{"formula": "AgVO3", "sg": "R-3", "xc": "r2SCAN+SOC", "VB spin splitting [meV]": 0.00, "linear spin-splitting coefficient for holes [eV Å]": 0.00, "conduction-band spin splitting [meV]": 0.00, "CB spin-splitting coefficient α [eV Å]": 0.00}
{"formula": "C3H16As2N2O8", "sg": "C2/c", "xc": "r2SCAN+SOC", "VB spin splitting [meV]": 0.00, "linear spin-splitting coefficient for holes [eV Å]": 0.00, "conduction-band spin splitting [meV]": 0.00, "CB spin-splitting coefficient α [eV Å]": 0.00}